First-principles data

r2SCAN-D4/SMD//B3LYP-D4 with no outer waters predicts that the aqueous equilibrium [Ti(OH)4(H2O)2] + C3H6O3 ⇌ [Ti(C3H4O3)(OH)2(H2O)2] + 2 H2O (ligand, in any protonation state: L-lactate) (remark: not checked against measurements, and ωB97M-V/SMD's mean absolute error on binding constants is 8.1 log units) has a log_10 K (25 °C) of 9.2.

LC-ωPBE-D3(BJ)/SMD//B3LYP-D4 with no outer waters predicts that the aqueous ligand substitution [Ge(OH)4] + C2H5NO2 → [Ge(C2H4NO2)(OH)3] + H2O (ligand, in any protonation state: acetohydroxamate) (remark: not checked against measurements, and ωB97M-V/SMD's mean absolute error on binding constants is 8.1 log units) has a log_10 K (25 °C) of 2.0.

LC-ωPBE-D3(BJ)/SMD//B3LYP-D4 with no outer waters gives the aqueous equilibrium [MoO3(C2H4NO2)(OH)]²⁻ + C2H5NO2 ⇌ [MoO3(C2H4NO2)2]²⁻ + H2O (ligand, in any protonation state: glycinate) (remark: not checked against measurements, and ωB97M-V/SMD's mean absolute error on binding constants is 8.1 log units) a log_10 K (25 °C) of 4.6.

LC-ωPBE-D3(BJ)/SMD//B3LYP-D4 with no outer waters predicts that the aqueous equilibrium [B(OH)3] + C2H4O2 ⇌ [B(C2H3O2)(OH)2] + H2O (ligand, in any protonation state: acetate) (remark: not checked against measurements, and ωB97M-V/SMD's mean absolute error on binding constants is 8.1 log units) has a log_10 K (25 °C) of -5.5.

ωB97M-V/SMD//B3LYP-D4 with no outer waters gives the aqueous equilibrium [SbF3(OH)3]⁻ + HF ⇌ [SbF4(OH)2]⁻ + H2O (remark: not checked against measurements, and ωB97M-V/SMD's mean absolute error on binding constants is 8.1 log units) a log_10 K (25 °C) of 5.8 and a ΔG°_rxn(25 °C) of -33.3 kJ mol⁻¹.

ωB97M-V/SMD//B3LYP-D4 with 12 explicit outer waters plus a DLPNO-CCSD(T) correction found without them predicts that the aqueous equilibrium [Zr(OH)2(H2O)6]²⁺ + NH2OH ⇌ [Zr(NH2O)(OH)(H2O)5]²⁺ + 2 H2O (ligand, in any protonation state: hydroxylamine) (remark: not checked against measurements, and ωB97M-V/SMD's mean absolute error on binding constants is 1.8 log units) has a log_10 K (25 °C) of 7.1.

PBE0-D3(BJ)/SMD//B3LYP-D4 with no outer waters gives the aqueous ligand substitution [WOF4(H2O)] + HF → [WF5(OH)] + H2O (remark: not checked against measurements, and ωB97M-V/SMD's mean absolute error on binding constants is 8.1 log units) a log_10 K (25 °C) of -8.7.

ωB97M-V/SMD//B3LYP-D4 with 12 explicit outer waters plus a DLPNO-CCSD(T) correction found without them predicts that the aqueous ligand substitution [MoO(O2)2(H2O)2] + H2O2 → [MoO(H2O2)(O2)2(H2O)] + H2O (ligand, in any protonation state: peroxide) (remark: not checked against measurements, and ωB97M-V/SMD's mean absolute error on binding constants is 1.8 log units) has a log_10 K (25 °C) of -3.1.

LC-ωPBE-D3(BJ)/SMD//B3LYP-D4 with no outer waters gives the aqueous ligand substitution [MoO2(C2H3O2)(OH)(H2O)2] + C2H4O2 → [MoO2(C2H3O2)(C2H4O2)(OH)(H2O)] + H2O (ligand, in any protonation state: acetate) (remark: not checked against measurements, and ωB97M-V/SMD's mean absolute error on binding constants is 8.1 log units) a log_10 K (25 °C) of -1.1.

LC-ωPBE-D3(BJ)/SMD//B3LYP-D4 with no outer waters gives the aqueous equilibrium [MoO3(OH)]⁻ + H3PO4 + H2O ⇌ [MoO2(HPO4)(OH)(H2O)2]⁻ (ligand, in any protonation state: phosphate) (remark: not checked against measurements, and ωB97M-V/SMD's mean absolute error on binding constants is 8.1 log units) a log_10 K (25 °C) of 0.8.

ωB97M-V/SMD//B3LYP-D4 with 12 explicit outer waters predicts that the reaction [GeF(OH)4]⁻ + HF ⇌ [GeF2(OH)3]⁻ + H2O in aqueous solution (remark: not checked against measurements, and ωB97M-V/SMD's mean absolute error on binding constants is 1.8 log units) has a log_10 K (25 °C) of 5.2 and a ΔG°_rxn(25 °C) of -29.5 kJ mol⁻¹.

PBE0-D3(BJ)/SMD//B3LYP-D4 with no outer waters predicts that the aqueous ligand substitution [Ge(OH)4] + C6H6O2 → [Ge(C6H4O2)(OH)2(H2O)] + H2O (ligand, in any protonation state: catecholate) (remark: not checked against measurements, and ωB97M-V/SMD's mean absolute error on binding constants is 8.1 log units) has a log_10 K (25 °C) of -2.4.

PBE0-D3(BJ)/SMD//B3LYP-D4 with no outer waters predicts that [SbF(OH)2(H2O)](aq) + HF ⇌ [SbF2(OH)(H2O)2](aq) (remark: not checked against measurements, and ωB97M-V/SMD's mean absolute error on binding constants is 8.1 log units) has a log_10 K (25 °C) of 3.9.

ωB97M-V/C-PCM//B3LYP-D4 with no outer waters and a literature proton hydration energy predicts that the aqueous equilibrium [NbO(OH)3(H2O)2] + Cl⁻ + H⁺ ⇌ [NbOCl(OH)2(H2O)2] + H2O (remark: not checked against measurements, and ωB97M-V/SMD's mean absolute error on binding constants is 8.1 log units) has a log_10 K (25 °C) of 3.7.

ωB97M-V/SMD//B3LYP-D4 with 12 explicit outer waters gives the reaction [MoO2F2(OH)(H2O)]⁻ + HF ⇌ [MoO2F3(H2O)]⁻ + H2O in aqueous solution (remark: not checked against measurements, and ωB97M-V/SMD's mean absolute error on binding constants is 1.8 log units) a log_10 K (25 °C) of 5.6 and a ΔG°_rxn(25 °C) of -31.7 kJ mol⁻¹.

ωB97M-V/SMD//B3LYP-D4 with no outer waters predicts that the aqueous equilibrium [TiO(OH)4]²⁻ + H3PO4 ⇌ [Ti(PO4)(OH)3(H2O)]²⁻ + H2O (ligand, in any protonation state: phosphate) (remark: not checked against measurements, and ωB97M-V/SMD's mean absolute error on binding constants is 8.1 log units) has a log_10 K (25 °C) of 21.6 and a ΔG°_rxn(25 °C) of -123.1 kJ mol⁻¹.